Calculations on the (110) surface of A15 Mo3Sn (terminated by Mo over Mo and Mo) with r²SCAN yield a WF of 3.96 eV. With r2SCAN with HSE06 band edges, we obtain for the point defect N_O in barium aluminum borate difluoride (BaAl(BO3)F2) (space group P-62c) a (2+/3+) charge transition level above the VBM of 0.83 eV, a (2+/3+) charge transition level below the CBM of 7.47 eV, a (1-/0) charge transition level above the VBM of 3.48 eV and a (1-/0) charge transition level below the CBM of 4.82 eV. With HSE, we obtain for the Mg_Zr–Y_Zr pair in baddeleyite (zirconium(IV) oxide) (remark: the host may rearrange around Mg_Zr–Y_Zr(+1); the host may rearrange around Mg_Zr(+1)) a binding energy Eb for Mg_Zr¹⁺ + Y_Zr⁰ -> (Mg_Zr-Y_Zr)¹⁺ (isolated defects minus complex) of 0.87 eV. Calculations on Ag2BaS2 (space group P-3m1) with r²SCAN yield an enthalpy of formation of -1.05 eV per atom.